First-principles data

the RPA on the bulk modulus (on r²SCAN's orbitals) predicts that Zn4BeS5 (I-4) has a bulk modulus K calculated within the RPA of 82.5 GPa. the RPA on the bulk modulus (on r²SCAN's orbitals) predicts that AlAu2Ti (Fm-3m, no. 225) has a bulk modulus K calculated within the RPA of 148 GPa. the RPA on the bulk modulus (on r²SCAN's orbitals) gives Hf2BN (Cmcm) a bulk modulus K calculated within the RPA of 236 GPa. the RPA on the bulk modulus (on r²SCAN's orbitals) gives CsCl-type FeTi a bulk modulus K calculated within the RPA of 199 GPa.